Simulation summary

amorphous InGaZnO₄ with a low mass density of 4.75 g cm⁻³, O atom (bonded to 1 Ga and 2 Zn; 3.79 Å from the defect) at interstitial H (charge +1; as a hydroxyl; nearest metals Ga at 2.4 Å, Zn at 2.5 Å, Zn at 2.7 Å, Zn at 2.7 Å and Zn at 3.2 Å) / LAK on r2SCAN geometries (remark: such values missed their lab check; a learned potential made the glass) / quadrupole coupling C_Q of ¹⁷O 5.10 MHz